Calculated properties

LAU-framework SiO$_2$ at a temperature of 335 K and a pressure of 0.8 bar, Kr containing 20% Xe, depressurized to 0.02 bar by VASP (rev-vdW-DF2) -> uptake difference q$_{ads}$ − q$_{des}$ 0.645 mmol/g